Compound & Symmetry & Case & Functional & Remark & Electron work function [eV] \\
\hline
SrCuSn₂ intermetallic & - & slab model of the (001) surface, about 9 Å thick, with lead in place of the outermost tin & PBEsol+D3(BJ) & - & 3.85 \\
chromium platinum boride Cr₂Pt₆B & Fm-3m, #225 & (111)-oriented surface, t_film = 18.4 Å & DFT (PBEsol) & - & 5.55 \\
ScHfTi2Sb2 & I4mm & (100) surface, 3.9 Å film & r2SCAN meta-GGA & - & 3.65 \\
TiNi2Al5 & - & (100) film, about 8 Å thick (on the ordered crystal's own axes) & HSE06 hybrid DFT & - & 4.54 \\
Nb₄VMn₅ intermetallic & P4/mmm, #123 & (110)-oriented surface, t_film = 4.2 Å & r²SCAN+rVV10 & doubtful & 4.44 \\
Y₃Au₂Zn₃ intermetallic & Cmcm, #63 & (110)-oriented surface, t_film = 8.1 Å & r²SCAN+SOC & - & 3.47 \\
tantalum ruthenium silicide TaRuSi & Pnma, #62 & (010)-oriented surface, t_film = 3.8 Å & BEEF-vdW & - & 4.87 \\
rhodium nickel germanide Rh₄Ni₃Ge & I4/mmm, #139 & (100)-oriented surface, t_film = 5.7 Å & HSE03 & doubtful & 4.79 \\
Ti₂Fe intermetallic & I4/mmm, #139 & (110)-oriented surface, t_film = 8.3 Å & r2SCAN meta-GGA & - & 4.12 \\
Ti4NiAl7 & Immm & (001) surface, 12.0 Å film & HSEsol & - & 4.30 \\
NaPoSe2 & I41/amd & (001) surface, 11.9 Å film & DFT (PBEsol) & doubtful & 4.32 \\
Zr₃GeO(100) & Cmcm, #63 & t_film = 7.0 Å & DFT (PBEsol) & - & 3.21 \\